{"formula": "SnInRh2", "sg": "#123", "xc": "r2SCAN", "electronic density of states at the Fermi level N(EF) [per eV per atom]": 0.44}
{"formula": "PdTe2", "sg": "#12", "xc": "r2SCAN+rVV10", "electronic density of states at the Fermi level N(EF) [per eV per atom]": 0.47}